Simulation summary

When Zr(NMe2)4 adsorbed on bare Cu(111) (coverage 0.67 per nm², intact) is calculated with r²SCAN+rVV10, the shortest Zr(adsorbate)-Cu(surface) bond length is 3.04 Å, the shortest N(adsorbate)-Cu(surface) bond length is 2.15 Å, the largest change in Zr–N bond distance upon adsorption is 0.100 Å and the largest change in C–N bond distance upon adsorption is 0.022 Å.

We ran r²SCAN+rVV10//rev-vdW-DF2 on Nb2P [Pmma, no. 51] (remark: not checked against measurements) and found that its enthalpy of formation at 298 K from solid Nb and black phosphorus (harmonic approximation) is -0.947 eV atom⁻¹.

We ran r²SCAN+rVV10 on Si(nPr)(OMe)3 adsorbed on Si(100)-(2×1), with one OH and one H on each dimer, and every OH on the same side of the row (coverage 0.42 per nm², intact) and found that its shortest H···O hydrogen-bond distance (surface O-H donor) is 1.72 Å, its largest change in Si–O bond distance upon adsorption is 0.019 Å and its largest change in C–O bond distance upon adsorption is 0.017 Å.

When an additional Al atom in BPSG containing three B and two P atoms for every 14 Si atoms (mean over cells' lowest sites) is calculated with r²SCAN+rVV10 on r²SCAN geometries (remark: not checked against measurements; the glass is a bond-switching model), the transition level ε(1+/3+) measured from the VBM is 0.70 eV and the transition level ε(0/1+) measured from the VBM is 3.52 eV.

When Y-doped rocksalt GaN with 8.33% of the cation sites substituted (stress-free, one quasi-random Ga44Y4N48 cell) is calculated with r²SCAN+rVV10, the average Bader charge per Ga atom is 1.72 e, the average Bader charge per Y atom is 2.02 e and the average Bader charge per N atom is -1.75 e.

We ran r²SCAN+rVV10 on the reaction O-Ru(EtCp)* + H2O → O-Ru(OH)* + EtCpH (co-reactant's ligand exchange; following O-H* + Ru(EtCp)(dmpd) → O-Ru(EtCp)* + Hdmpd; the grafted Ru is bonded to one O and one OH of the surface; dmpd = 2,4-dimethylpentadienyl) on alpha-cristobalite SiO2 (101) surface, single silanol coverage 4.9 /nm² (1.63 nm² cell) (remark: not checked against measurements) and found that its pre-reaction adsorption energy, negative when bound is -0.95 eV, its energy change on going from the separated reactants to the separated products is 2.87 eV, its E_rxn with the gaseous product still adsorbed, relative to the separated reactants is -0.17 eV and its E_des (product) is 3.04 eV.

When gaseous Sb(CF3) (name: (trifluoromethyl)antimony) is calculated with ωB97M-V without VV10//ωB97X-D3(BJ), the dipole moment μ is 2.42 D.

When the reaction N2H4* → 2 NH2* on N-terminated ε-TaN(10-11) is calculated with rev-vdW-DF2 (remark: not checked against measurements), the energy of reaction with all species adsorbed separately is -3.77 eV.

We ran CCSD(T)//ωB97X-D3(BJ) on the gas-phase dissociative ionization e⁻ + BMe3(NCMe) → BMe2(NCMe) + CH3⁺ + 2 e⁻ (NCMe: acetonitrile) (remark: not checked against measurements) and found that its 0 K thermochemical limit for the reaction is 12.58 eV.

When an Al atom (in CH3Al; bonded to C, and to 3 Si and 3 Co of the surface) of reacted AlMe3 (split into CH3Al (on Co and Si) and 2 × CH3 (on Si)) on bare CoSi2(111) slab whose topmost trilayer is Si–Co–Si (coverage 0.91 per nm²) is calculated with r²SCAN+rVV10 (remark: other products may be lower), the interatomic distance between bonded Al and C atoms is 1.96 Å, the d(Al–Si_surf) is 2.55 Å, the minimum adsorbate–substrate bond length d(Al–Co) is 2.73 Å, the Al-Co bond length to surface (max) is 2.74 Å and the z − z(top heavy atom of the adsorbate-free surface) is 1.2 Å.

When the gas-phase dissociation GaH2(NHtBu) → GaH2 + NHtBu is calculated with B2GP-PLYP-D3(BJ)//ωB97X-D3(BJ) (remark: not checked against measurements), the ΔE_diss(0 K) is 3.80 eV.

When a Zn atom (bonded to 4 O; 3.47 Å from the defect) at an O vacancy holding one H (charge +1; as H on metal; the missing O was bonded to 1 In and 3 Zn; nearest metals Zn at 1.8 Å, In at 2.1 Å, Zn at 2.3 Å, Zn at 2.5 Å and Zn at 3.6 Å) in In-Ga-Zn oxide (amorphous, 1:1:2 metal atomic ratio) is calculated with HSE06 on r²SCAN geometries (remark: such values missed their lab check; a learned potential made the glass), the C_Q(⁶⁷Zn) is -21.6 MHz.

When Si-O bond cleavage in SiH3-OH by HF2⁻ in aqueous solution (3 further explicit waters, etchant at 1 mol/L, associative path) is calculated with PBE0-D3(BJ)/SMD//B3LYP-D4 (remark: this method missed its lab check), the effective activation Gibbs energy at 25 °C (maximum rise above the lowest preceding minimum, reactants included) is 57.2 kJ mol⁻¹ and the log10 of the reaction rate per bond in 1/s from the Eyring equation at 25 °C with 1 M etchant is 2.8.

We ran CCSD(T)//ωB97X-D3(BJ) on gaseous Co(acac) (name: (acetylacetonato)cobalt) (remark: not checked against measurements) and found that its vertical IP is 6.72 eV, its adiabatic ionisation potential (AIP) is 6.52 eV, its electron affinity (vertical) is 0.38 eV and its adiabatic electron affinity Eea is 0.46 eV.

When the reaction NH2* → NH* + H* on Rh(111) precovered with 7.9 NH per nm² (1.01 nm² cell) is calculated with RPBE//rev-vdW-DF2 (remark: the barrier may be too high, as the path starts above the reactants' lowest state), the reverse barrier height, Eb,rev, from products at infinite separation on the surface is 0.78 eV and the ΔΔE_TS (covered − clean, each vs. gas phase) is 1.80 eV.

We ran rev-vdW-DF2 on the reaction 2 MoOCl4(g) + 3/2 Si2H6(g) → Mo(s) + MoO2Cl2(g) + 3 SiCl2(g) + 9/2 H2(g) (remark: this method missed its lab check, putting depositions too far uphill) and found that its ΔEel for the reaction is 0.32 eV, its ΔG at 200 °C with each gas at 1 bar is -3.15 eV, its ΔG at 300 °C with each gas at 1 bar is -3.81 eV and its ΔG at 400 °C with each gas at 1 bar is -4.47 eV.